DFT results

Task: estimate the PET-MAD-S 1.6 (machine-learned potential) result for NaCl-type magnesium selenide.
Answer: formation energy -1.47 eV per atom
When it is measured, the formation enthalpy is -272 kJ/mol, or -1.41 eV/atom (NaCl type (B1), 298 K).

Task: estimate the GGA-PBE result for orthorhombic Er2MnB4 in Ibam.
Answer: formation energy 0.03 eV per atom

Q: What does DFT-LDA give for orthorhombic BaSrNbZrO6 in Pmmm (remark: doubtful: it includes the strain energy of another functional's geometry)?
A: The formation energy is -3.41 eV per atom.

Task: estimate the LAK result for tetragonal GeSiO4 in P-42_1m.
Answer: formation energy -2.33 eV per atom

Task: estimate the SevenNet-0 (machine-learned potential) result for monoclinic Na2CuGe2O6 in P2_1/c.
Answer: formation energy -1.56 eV per atom

Task: estimate the r2SCAN+rVV10 result for MgSn3O4 in P4mm (remark: doubtful: it includes the strain energy of another functional's geometry).
Answer: formation energy -1.70 eV per atom

Q: What does GGA-PBE give for rhombohedral CuGaF4 in R-3m?
A: The formation energy is -1.80 eV per atom.

Q: What does PET-MAD-S 1.6 (machine-learned potential) give for hexagonal NaAgAs in P6_3/mmc?
A: The formation energy is -0.21 eV per atom.

Task: estimate the r²SCAN result for trigonal YScGaN3 in P3m1 (remark: doubtful: it includes the strain energy of another functional's geometry).
Answer: formation energy -1.37 eV per atom

Q: What does GGA-PBE give for tetragonal Cs2RbTaO8 in I-42m (remark: doubtful: it includes the strain energy of another functional's geometry)?
A: The formation energy is -1.37 eV per atom.

Task: estimate the GGA-PBE result for orthorhombic Cs4HFI2 in Cmmm.
Answer: formation energy -1.47 eV per atom

Task: estimate the DFT-LDA result for hexagonal TaMoS2Se2 in P-6m2 (remark: doubtful: it includes the strain energy of another functional's geometry).
Answer: formation energy -0.90 eV per atom